Computed values

crystal	symmetry	system	theory	remark	result
chalcopyrite BeSnAs2	I-42d	(001) surface	DFT (r2SCAN)	-	surface energy 0.9 J/m2
As2La3Te	C2/m, monoclinic	-	DFT (r2SCAN)	-	incompressibility 66 GPa
AgAlBe2Te4	I-42m, tetragonal	-	AMSET without the carriers' screening of phonons (r2SCAN's bands fitted to HSE06's, with spin-orbit coupling)	-	POP share of the total electron scattering rate at 900 K (pure crystal) 94 %; n-type power factor anisotropy at 900 K (AMSET, best-axis peak over worst-axis value at the same doping) 1.3; (S²σ)_max along the best-performing axis (n-type, T = 900 K, AMSET) 40.1 μW/(cm K²); electrical conductivity at an electron concentration of 10¹⁹ cm⁻³ and 900 K (AMSET) 42 S/cm; AMSET carrier mobility at an n-type doping level of 10¹⁹ cm⁻³ and T = 900 K 26 cm2/V·s
Ag2TiTe3	C2/m	-	DFT (r2SCAN)	-	net spin moment 0.0 μB per atom
MgCd3Se4	P-43m	-	AMSET without the carriers' screening of phonons (r2SCAN's bands fitted to HSE06's, with spin-orbit coupling)	-	μ_e (AMSET, 600 K) 104 cm2/V·s; maximum n-type power factor at 600 K (AMSET) 3.5 μW/(cm K²); Seebeck coefficient calculated with AMSET at 600 K and an electron concentration of 10¹⁹ cm⁻³ -162 μV K⁻¹; peak n-type ZT at 600 K with an assumed lattice thermal conductivity 0.18; AMSET electron mobility along the second-best axis at 600 K 104 cm2/V·s; intrinsic electron–polar-phonon scattering rate at 600 K 101.2 per ps
Ga2GeTe	I-42d, tetragonal	-	G0W0@HSE06 with spin-orbit coupling	-	signed inversion gap at the G0W0 level (negative when bands are inverted) 1.21 eV; G0W0 class margin 1.21 eV
SrHg2Se2S	Cmc21	-	DFT (r2SCAN)	-	high-frequency dielectric constant ε_∞ (r2SCAN) 7.67
O12Sb5Tm3	I-43m, cubic	-	DFT (r2SCAN)	4f moments left out	net spin moment 0.0 μB per atom
V2NiAs3	C2/m	-	DFT (r2SCAN)	-	shear modulus 75 GPa; elastic modulus (E) 184 GPa
C2InNb4	Cmcm, orthorhombic	-	isotropic Eliashberg theory in r2SCAN	-	superconducting T_c within the isotropic approximation to Eliashberg theory 2.4 K
La2O5Ti	Pnma, orthorhombic	start: HSE06, carriers: electrons	G0W0@HSE06	-	assured electron density-of-states effective mass (G0W0) 2.72 mₑ; electron Fermi-surface complexity factor from one-shot GW 1.4; assured electron Fermi-surface complexity factor N_v*K* at the G₀W₀ level 1.4
AgGaSe3Zn	Cm, monoclinic	-	DD-r2SCANH with spin-orbit coupling	-	excess of the smallest direct bandgap over the fundamental bandgap at the DD-r2SCANH level 0.02 eV
Ge2KO9V3	P63/mmc, hexagonal	-	Boltzmann equation in r2SCAN+U	-	r2SCAN+U average phonon linewidth-to-frequency ratio at room temperature 9.0 %
HgPt2Te3(0001) slab	P-3m1, trigonal	-	r2SCAN+rVV10	-	surface energy 0.4 J/m2
wolframite-type nickel(II) tungstate	-	-	r2SCANh	-	net spin moment 0.0 μB per atom
BaO4Sm2	Pnma, orthorhombic	-	an optimally tuned hybrid (PBE-based)	4f levels left out	computed E_g,dir − E_g,fund (OT hybrid functional) 0.00 eV; optimally tuned α_SR 24.6 %; ⟨r²⟩ − ⟨r⟩² of the Wannier function used for tuning 1.42 Å²
HoLiRh2	Fm-3m, cubic	-	DFT (r2SCAN)	-	shear modulus 39 GPa; elastic modulus (E) 105 GPa
BeMgP4Sn2	I-4, tetragonal	-	strained cells' stresses (r2SCAN+rVV10)	-	input longitudinal modulus for the AMSET calculation 124 GPa
Bi6O12V	R-3, rhombohedral	-	DFT (r2SCAN)	-	incompressibility 86 GPa
Sc6Fe2Tl	Immm	(110) surface	DFT (r2SCAN)	-	surface energy 1.3 J/m2
CTaV2	Cmcm, orthorhombic	-	DFT (r2SCAN)	-	V/N 13 A^3/atom
Mg2Ni2Sn	Immm, orthorhombic	-	r2SCAN, with independent particles	-	k_film(193 nm) 1.90; thin-film refractive index (n) at λ = 193 nm 0.95; film thickness required to reach an optical density of 3 at 193 nm 60 nm
BaO5Sn2	Pbam, orthorhombic	-	DFT (r2SCAN)	-	net spin moment 0.0 μB per atom
AuMg2Pd3	Pmmm, orthorhombic	nonmagnetic calculation	DFT (r2SCAN)	-	ρ_calc 9.78 g/cc; D(E_F) 0.227 per eV per atom
AlFe5Mn2	I4/mmm, tetragonal	-	r2SCAN+DMFT at 600 K with a fixed double counting	-	DMFT luminous transmittance of a 10 nm thick metallic film 20 %; E_g from paramagnetic DMFT optics 0.0 eV; DMFT optical conductivity integrated up to 0.5 eV, normalized to the band-structure value 61 %; α_DMFT(λ = 5000 nm) 34.2 per μm; reflectance at a wavelength of 5000 nm from dynamical mean-field theory 87 %; DMFT solar absorptance of a flat surface 32.1 %
O8SnZr3(111) slab	P2, monoclinic	-	DFT (r2SCAN)	-	surface energy 1.4 J/m2
AlCuNi	Cmcm, orthorhombic	-	DFT (r2SCAN)	-	ΔE_f -0.4 eV/atom
TcIr3	P63/mmc	-	DFT (r2SCAN)	-	spin polarization of the current (negative for minority spin) 0.00 %; ħω_p (minimum over directions) 6.57 eV; maximum plasma frequency over all directions 7.09 eV; electron mean free path–resistivity product λρ_0 6.2 10⁻¹⁶ Ω m²; ρ_0λ along the optimal transport axis 5.2 10⁻¹⁶ Ω m²; (ρλ)_max (worst axis) 6.8 10⁻¹⁶ Ω m²
C14 Laves phase NbFe2	P63/mmc	-	DFT (r2SCAN)	-	maximum on-site magnetic moment 2.60 Bohr magnetons; μ_0M_s 1.26 T; magnitude of the spin polarisation P at the Fermi energy 44 %; E(lowest non-FM order) − E(FM) 18 meV per magnetic atom
CaGa10O16	R3m, rhombohedral	-	DFT (r2SCAN)	-	highest principal lattice thermal conductivity (LTC) at room temperature from an r2SCAN phonon BTE calculation 5.55 W m-1 K-1
Ag2GeHgS2Te2	C2, monoclinic	-	HSE06+D3	-	computed lowest direct bandgap 0.93 eV; ρ_calc 6.52 g/cc; energy relative to competing phases 61 meV atom⁻¹
HoIn5Ni(112) slab	P4/mmm, tetragonal	nonmagnetic calculation	r2SCAN+rVV10	-	work function φ 4.2 eV